Calculated properties

When an ordered Na0.5Li0.5VO3(001) slab (C2/c, no. 15) (thickness t = 5.4 Å) is calculated with PBEsol, the surface energy is 0.38 J/m2. We ran PET-OMat-S (machine-learned potential) on a Fe3Co3NiPd2(10-10) slab (P31m, no. 157) (thickness t = 11.5 Å) and found that its surface energy is 1.90 J/m2. When the (11-20) surface of MgCdSe2 (R3m) (4.3 Å film) is calculated with PBE+D3(BJ) (remark: doubtful: it includes the strain energy of another functional's geometry), the surface energy is 0.54 J/m2. When an α-CsCl(110) slab (Pm-3m, no. 221) (thickness t = 5.8 Å) is calculated with TPSS (remark: doubtful: it includes the strain energy of another functional's geometry), the surface energy is 0.10 J/m2.